At the ab initio molecular dynamics (r2SCAN, at a learned potential's melting point) level, Heusler GeLiNi2 (Fm-3m) shows a volume of the solid at the calculated melting point from ab initio molecular dynamics of 11.75 Å3/atom. At the ab initio molecular dynamics (r2SCAN, at a learned potential's melting point) level, Heusler InMgNi2 (Fm-3m) shows a volume of the solid at the calculated melting point from ab initio molecular dynamics of 15.11 Å3/atom. At the ab initio molecular dynamics (r2SCAN, at a learned potential's melting point) level, Y2CuGe4 (P-1) (temperature: melting, phases: both) shows a volume of the solid at the calculated melting point from ab initio molecular dynamics of 20.88 Å3/atom.